First-principles data

Si–O bond scission in aqueous Si(OH)3-OSi(OSiH3)3, a molecular model of SiO2, by H2O with the aid of H3PO4, 3 further explicit waters, etchant at 1 mol/L, associative path / LC-ωPBE-D3(BJ)/SMD//B3LYP-D4 (remark: this method missed its lab check) / relative Gibbs energy of the pre-reactive complex (25 °C, separated reactants as zero): 11.1 kJ/mol / relative Gibbs energy of TS1 (Si-O formation, 25 °C, separated reactants taken as zero): 64.3 kJ/mol / Gibbs free energy of the intermediate (adduct) relative to the separated reactants at 25 °C: 53.8 kJ/mol / relative Gibbs energy of TS2 at 25 °C (Si-O cleavage and 2 H transfers, separated reactants set to zero): 61.6 kJ/mol / relative free energy of the product complex (PC) at 25 °C, with the sum of the isolated reactants set to zero: 30.7 kJ/mol
the aqueous cleavage of the Si-Si bond of SiF3-SiH2OH (a cluster model of silicon) by HF, 3 further explicit waters, etchant at 1 mol/L, associative path / r²SCAN-D4/SMD//B3LYP-D4 (remark: this method missed its lab check) / relative Gibbs energy of the pre-reactive complex (25 °C, separated reactants as zero): 17.2 kJ/mol / Gibbs energy of the first transition state relative to the separated reactants (Si-F forms, Si-O forms and H transfer, 25 °C): 46.8 kJ/mol / Gibbs free energy of the intermediate (adduct) relative to the separated reactants at 25 °C: 28.1 kJ/mol / G(TS2) − G(separated reactants) for Si–Si breaking with 3 H transfers at 25 °C: 88.6 kJ/mol / relative free energy of the product complex (PC) at 25 °C, with the sum of the isolated reactants set to zero: -126.9 kJ/mol